## amorphous Al2O3 bearing 7.2 OH groups per square nanometer, surface Al atom (bonded to 5 O; 1.9 Å below the adsorbate-free surface's top heavy atom) beside intact adsorbed CF2, coverage 0.90 per nm²
r2SCAN ΔSCF on r2SCAN+rVV10 geometries results
remark: its lab check passed, but had no case like this; one small patch, and a learned potential made the glass; the surface is metastable, as it has a lower form; at best metastable, as a reacted form is lower; a bond of the surface opens
Al 2p3/2 BE shift from the substrate signal: 0.51 eV
initial-state contribution to the Al 2p3/2 core-level shift relative to the substrate peak: 0.18 eV
final-state contribution to the Al 2p3/2 core-level shift relative to the substrate peak: 0.33 eV

## AlN(10-10), with one F on each top Al and one H on each top N, surface Al atom (bonded to F and 3 N; 1.6 Å below the surface's top heavy atom; one of 6 alike)
PBEsol ΔSCF on r2SCAN+rVV10 geometries results
remark: its lab check passed, but had no case like this
Al 2p3/2 BE shift from the substrate signal: 0.27 eV